Compound & Symmetry & System & Functional & Remark & Result \\
\hline
ordered Zr$_{0.5}$Ti$_{0.5}$O$_2$ & P2$_1$2$_1$2 & (010) face, 12.8 Å thick film & HSE03 & - & electron affinity 3.5 eV \\
NaZnAs & P4/nmm & neutral vacancy on the zinc sublattice, biaxially strained by +2.25% in the (001) plane, supercell of 24 atoms, pure-element chemical potentials & DFT (LDA) & doubtful: it includes the strain energy of another functional's geometry & formation energy 1.3 eV \\
Hf$_3$ZrCN$_3$ & Pmm2 & neutral vacancy on the nitrogen sublattice (site 2 of 3), supercell size: 32 atoms & DFT-r2SCAN & - & density of states within about 0.4 eV of the Fermi level 0.282 states/eV per atom \\
HfZr3Se8 & P-3m1 & sheet, 3 layers & DFT (LDA) & - & ionization potential 5.7 eV \\
GaP & - & (11$\bar{2}$0)-oriented film, approximately 8 Å thick, with As on the outermost P sites & DFT-PBEsol & - & ionization potential 5.4 eV \\
bcc K & - & strontium at a substitutional site, 1/32 substitution & DFT-PBE & - & lattice constant a 5.224 Å; mean distance from the doped site to its 8 nearest neighbours 4.504 Å; change in volume per atom -0.890 % \\
Suzuki-type Li$_6$MgCl$_8$ & Fm$\bar{3}$m & neutral vacancy on the chlorine sublattice (5-fold site), supercell size: 30 atoms & DFT (LDA) & doubtful & net spin moment of the cell 0.111 μB; largest spin moment on one atom 0.009 μB \\
Ti$_2$SnO$_6$ & C222 & - & DFT-PBEsol & - & volume 21 Å³/atom \\
delafossite PtCoO$_2$ & - & (11$\bar{2}$0) face, 8.4 Å thick film & DFT-PBE & - & density of states within about 0.2 eV of the Fermi level 0.507 states/eV per atom \\
thenardite (Na$_2$SO$_4$) & Fddd & vanadium substituting for sulfur, 16.7% V substitution & DFT (LDA) & - & net spin moment of the cell 0.999 μB; largest spin moment on one atom 0.139 μB \\
GeSi$_8$C$_3$ & P3m1 & boron substituting for carbon (site 3 of 3), 1/9 substitution & DFT-PBEsol & - & lattice constant a 3.393 Å; lattice constant c 17.87 Å; mean distance from the doped site to its 4 nearest neighbours 2.053 Å; change in volume per atom 0.888 % \\
InBP$_2$ & R3m & (11$\bar{2}$0) face, 7.3 Å thick film & DFT-PBEsol & - & mean distance to the nearest neighbour 2.082 Å; distance between the film's outermost nuclei 6.534 Å; shortest distance between two atoms 1.916 Å \\
CuNiSeTe & R3m & (11$\bar{2}$0) face, 7.3 Å thick film & MACE-MPA-0 (machine-learned potential) & - & surface energy 0.1 J/m2 \\
NbS & P$\bar{6}$m2 & tantalum substituting for niobium, 25% Ta substitution & SCAN & - & density of states within about 0.4 eV of the Fermi level 0.568 states/eV per atom \\
Sr2HfSnO6 & I4/m & neutral O vacancy (6-fold site), 30-atom cell & DFT-PBEsol & - & mean outward shift of the defect site's first shell of neighbours -0.103 Å; largest shift of a host atom 0.273 Å \\
GeSiN$_2$O & - & (100)-oriented film, slab thickness of about 10 Å, indexed in the ordered cell, N atoms nearest the surface replaced with As & PBE0@PBE & - & ionization potential 6.2 eV \\